Calculated properties

Formula, Case, Method, Remark, Thermodynamically stable charge state for EF at the In0.5Ga0.5As valence band maximum [e], Stable charge q at the In0.5Ga0.5As conduction-band edge Fermi level position [e]
Ga dangling bond (backed by two As and one O) with Si in place of the Ga near the interface of Al2O3 on cation-terminated In0.5Ga0.5As(001), "0.3 Å into the In0.5Ga0.5As from interface 2, the lower cation-terminated (001) face of In0.5Ga0.5As against Al2O3", HISS, one site in one model; shallow levels aren't counted, 2, 1